Q: What does rev-vdW-DF2 give for the band of the bend of OH bonded to two Al (the highest in wavenumber of 4 such; 4 modes per cell) at the reacting site after the step O-H* + MoF6 → O-MoF5* + HF on hydroxylated α-Al2O3(0001) slab bearing 15.3 bridging OH per square nanometer of surface (1.4 nm² cell) (remark: such values missed their lab check in r2SCAN+rVV10; the product may have lower forms)?
A: The ω_harm (intensity-weighted mean) is 947 cm^-1.

Task: estimate the RPBE at r2SCAN's lattice result for Si_{C}-P_{C} in 4H-carborundum (4H polytype, charge +1, Cs symmetry, local vibrational mode: the highest of 3, in a phonon gap) (remark: its lab check passed, but had no case like this).
Answer: harmonic wavenumber 676 cm^-1

Q: What does rev-vdW-DF2 give for the band of the rock of CH3 bonded to N (mixed with the skeletal bend at N bonded to two C and two La; the 4th highest in wavenumber of 4 such; one mode per cell) at the reacting site after the step SiMe3(NMe2) → SiMe3* + NMe2* on pristine hexagonal La2O3(0001) (1.2 nm² cell) (remark: such values missed their lab check in r2SCAN+rVV10; the product may have lower forms)?
A: The harmonic wavenumber is 492 cm^-1.

Task: estimate the PBEsol result for the band of the umbrella of CH3 bonded to Si (one mode per cell) at the reacting site after the step SiH3CH3(g) → SiH3* + CH3* (at two bonded surface atoms (bare Si and bare Si)) on otherwise H-covered Si(110) (1.3 nm² cell) (remark: the product may have lower forms).
Answer: harmonic wavenumber 1190 cm^-1

Q: What does HSE06-D3(BJ) give for the band of the rock of CH3 bonded to Mg and Si (mixed with the rock of CH3 bonded to Si; the higher in wavenumber of 2 such; one mode per cell) at the reacting site after the step SiMe3(NMe2) → SiMe3* + NMe2* on clean MgO(100) (1.4 nm² cell) (remark: such values missed their lab check in r2SCAN+rVV10; the product may have lower forms)?
A: The harmonic wavenumber is 866 cm^-1.

Task: estimate the PBEsol at r2SCAN's lattice result for N_{i}-N_{i} in aluminium nitride (charge +1, C1 symmetry, local vibrational mode: the 2nd highest of 3, shared by the defect's N and N).
Answer: harmonic wavenumber 1226 cm^-1

Q: What does HSE06 at r2SCAN's lattice give for Li on Ga's site next to Sc on Ga's site in wurtzite GaN in P63mc (charge -2, Cs symmetry, local vibrational mode: the 2nd highest of 9, mostly of atoms other than the defect's Li) (remark: may lie within the host's longitudinal optical band)?
A: The harmonic wavenumber is 764 cm^-1.

Task: estimate the rev-vdW-DF2 result for the band of the antisymmetric deformation of CH3 bonded to Si (mixed with the antisymmetric deformation of CH3 bonded to Ru and Si; 2 modes per cell) at the reacting site before the step SiMe3* → SiMe2* + Me* (earlier: SiMe3(NMe2) dissociates at its bond to NMe2) on bare Ru(0001) (1.0 nm² cell) (remark: such values missed their lab check in r2SCAN+rVV10).
Answer: ω_harm (intensity-weighted mean) 1398 cm^-1

Q: What does rev-vdW-DF2 give for the band of the O-H stretch of weakly hydrogen-bonded OH bonded to Si (the higher in wavenumber of 2 such; 3 modes per cell) at the reacting site before the step O-HfCl3* + Me2NNH2 → O-HfCl2(NHNMe2)* + HCl (earlier: HfCl4 binds at O-H and loses Cl as HCl) on SiO2(101) (α-cristobalite, 4.9 single silanols/nm²) (1.6 nm² cell) (remark: such values missed their lab check in r2SCAN+rVV10)?
A: The ω_harm (intensity-weighted mean) is 3636 cm^-1.

Task: estimate the r2SCAN result for Si_{Y}-N_{O} in cubic yttrium sesquioxide (charge +4, C1 symmetry, local vibrational mode: the 2nd highest of 6) (remark: its lab check passed, but had no case like this).
Answer: harmonic wavenumber 952 cm^-1 and harmonic vibrational frequency with silicon-30 substituted for the defect's silicon-28 atom 937 cm^-1

Task: estimate the PBEsol result for the band of the Si-Si stretch of SiH3 bonded to Si (mixed with the motion of the slab's own bonds; one mode per cell) at the reacting site after the step Si2H6(g) → Si2H5* + H* (at the two atoms of one dimer (bare Si and bare Si)) on clean Si0.5Ge0.5(001)-2×1 (2.5 nm² cell) (remark: the product may have lower forms).
Answer: harmonic wavenumber 403 cm^-1

Q: What does PBEsol give for the band of the bend of CH bonded to two C (the 9th highest in wavenumber of 9 such; one mode per cell) at the reacting site after the step N-H* + SiPh(OMe)3 → N-SiPh(OMe)2* + MeOH on β-Si3N4(0001) with 6.0 NH2 and 6.0 NH per nm² (1.5 nm² cell) (remark: such values missed their lab check in r2SCAN+rVV10; the product may have lower forms)?
A: The harmonic wavenumber is 695 cm^-1.